DFT results

Within r²SCAN on r²SCAN+rVV10 geometries, a free-standing (001) film of 6 cation layers cut from polar orthorhombic (Pca21) HfO2 (polar axis c, 1×2 cell, with 2 × (OH⁻ added on the positive face and H⁺ added on the negative face), doped with 1 Ca for Hf and 1 O vacancy per 52 Å² cell, dopants in the outermost cation layer at the polarization's positive face) (remark: the same calculation in r2SCAN+rVV10 missed its lab check) is found to have a segregation energy from the film's middle (negative if favorable) of -0.448 eV per Ca.

Within LDA on r²SCAN+rVV10 geometries, the 7-cation-layer free-standing (100) slab of NaCl-type MgO (Fm-3m) (3×3 cell, bare, doped with 1 Ca for Mg per 79 Å² cell, dopants in the outermost cation layer) (remark: the same calculation in r2SCAN+rVV10 missed its lab check) is found to have a segregation energy from the film's middle (negative if favorable) of -0.982 eV per Ca.